Simulation summary

[r2SCAN] LaHfZrN3 (lanthanum hafnium zirconium nitride) (P21/m): perceptual lightness L* = 59, CIELAB red-green coordinate a* = 0.00, b* coordinate in CIELAB colour space = -1, C* (CIELAB color) = 1
[r2SCAN] Zr4Rh3Pd intermetallic (Pm): perceptual lightness L* = 77, CIELAB red-green coordinate a* = 0.00, b* coordinate in CIELAB colour space = 1, C* (CIELAB color) = 1
[r2SCAN] Au4Ge (Cmmm): perceptual lightness L* = 83, CIELAB red-green coordinate a* = 2, b* coordinate in CIELAB colour space = 5, C* (CIELAB color) = 5
[r2SCAN] Zr2CoRu intermetallic (P4/mmm): perceptual lightness L* = 75, CIELAB red-green coordinate a* = -1, b* coordinate in CIELAB colour space = -2, C* (CIELAB color) = 2
[r2SCAN] Sc5TiRh6 intermetallic (Cmmm): perceptual lightness L* = 71, CIELAB red-green coordinate a* = 6, b* coordinate in CIELAB colour space = 10, C* (CIELAB color) = 11
[r2SCAN] MgAg6Sn intermetallic (P4/mmm): perceptual lightness L* = 90, CIELAB red-green coordinate a* = -1, b* coordinate in CIELAB colour space = 9, C* (CIELAB color) = 9
[r2SCAN] YPd2Zn3 intermetallic (P6/mmm): perceptual lightness L* = 83, CIELAB red-green coordinate a* = 1, b* coordinate in CIELAB colour space = 23, C* (CIELAB color) = 23
[r2SCAN] δ-ZrH2 (Fm-3m): perceptual lightness L* = 77, CIELAB red-green coordinate a* = 0.00, b* coordinate in CIELAB colour space = 4, C* (CIELAB color) = 4
[r2SCAN] ScRh2Bi intermetallic (Fm-3m): perceptual lightness L* = 73, CIELAB red-green coordinate a* = 0.00, b* coordinate in CIELAB colour space = -5, C* (CIELAB color) = 5
[r2SCAN+rVV10] CaZnBi intermetallic (C2/m): perceptual lightness L* = 76, CIELAB red-green coordinate a* = -1, b* coordinate in CIELAB colour space = -4, C* (CIELAB color) = 4
[r2SCAN+rVV10] YMgSc4Se8 (yttrium magnesium scandium selenide) (R3m): perceptual lightness L* = 55, CIELAB red-green coordinate a* = 1, b* coordinate in CIELAB colour space = -11, C* (CIELAB color) = 11
[r2SCAN] LaMn2P2 (lanthanum manganese phosphide) (I4/mmm): perceptual lightness L* = 71, CIELAB red-green coordinate a* = -1, b* coordinate in CIELAB colour space = 1, C* (CIELAB color) = 1
[r2SCAN] Ca5ScIn6 intermetallic (Immm): perceptual lightness L* = 82, CIELAB red-green coordinate a* = 0.00, b* coordinate in CIELAB colour space = 1, C* (CIELAB color) = 1
[r2SCAN] Y3Pd2Ge3 (yttrium palladium germanide) (Cmcm): perceptual lightness L* = 73, CIELAB red-green coordinate a* = 2, b* coordinate in CIELAB colour space = 1, C* (CIELAB color) = 2
[r2SCAN] V4AlC2P (P-6m2): perceptual lightness L* = 76, CIELAB red-green coordinate a* = -1, b* coordinate in CIELAB colour space = 3, C* (CIELAB color) = 3
[r2SCAN] ThCoGa4 intermetallic (Cmcm): perceptual lightness L* = 81, CIELAB red-green coordinate a* = -1, b* coordinate in CIELAB colour space = 2, C* (CIELAB color) = 2
[r2SCAN] NiInGa4 (P21/m): perceptual lightness L* = 88, CIELAB red-green coordinate a* = 1, b* coordinate in CIELAB colour space = 2, C* (CIELAB color) = 2
[r2SCAN+rVV10] La6SbAs2S3 (C2/m): perceptual lightness L* = 58, CIELAB red-green coordinate a* = -4, b* coordinate in CIELAB colour space = -4, C* (CIELAB color) = 6
[r2SCAN] Ca2Zn3Sn intermetallic (Fmmm): perceptual lightness L* = 82, CIELAB red-green coordinate a* = -1, b* coordinate in CIELAB colour space = 12, C* (CIELAB color) = 12
[r2SCAN] Y4Ni2SnGe4 (C2/m): perceptual lightness L* = 76, CIELAB red-green coordinate a* = 0.00, b* coordinate in CIELAB colour space = 6, C* (CIELAB color) = 6
[r2SCAN] Ba2PdGaAl6 intermetallic (R-3m): perceptual lightness L* = 82, CIELAB red-green coordinate a* = -2, b* coordinate in CIELAB colour space = -3, C* (CIELAB color) = 4
[r2SCAN] Rh3AuZn4 intermetallic (Pmmm): perceptual lightness L* = 79, CIELAB red-green coordinate a* = 0.00, b* coordinate in CIELAB colour space = 2, C* (CIELAB color) = 2
[r2SCAN] Mg2In3Sn3 intermetallic (Pmmm): perceptual lightness L* = 93, CIELAB red-green coordinate a* = -1, b* coordinate in CIELAB colour space = -1, C* (CIELAB color) = 1
[r2SCAN] Zr6Tl2H (zirconium thallium hydride) (Fm-3m): perceptual lightness L* = 79, CIELAB red-green coordinate a* = -1, b* coordinate in CIELAB colour space = 5, C* (CIELAB color) = 6